DFT results

Nb6Mn5Fe (space group Immm) by DFT (r2SCAN) → formation energy per atom 0.04 eV atom⁻¹
Sc5Rh4Ag intermetallic (space group P4/mmm) by DFT (r2SCAN) → average volume of scandium atoms by Bader partitioning 10.5 Å³, average volume of rhodium atoms by Bader partitioning 23.6 Å³, average volume of silver atoms by Bader partitioning 25.4 Å³
NaAu2Sb2 (sodium gold antimonide) (space group C2/m) by r2SCAN+rVV10 → average volume of sodium atoms by Bader partitioning 10.1 Å³, average volume of gold atoms by Bader partitioning 26.2 Å³, average volume of antimony atoms by Bader partitioning 29.7 Å³
MgNiZn11 intermetallic (space group C2/m) by DFT (r2SCAN) → Drude plasma frequency 5.91 eV, Fermi-surface rms average of vF 7.85 ×10⁵ m/s, bulk resistivity × electron mean free path 12.1 ×10⁻¹⁶ Ω m², plasma frequency along the direction where it is lowest 5.45 eV, maximum Drude plasma frequency 6.13 eV, ρ0λ along the best axis 11.3 ×10⁻¹⁶ Ω m²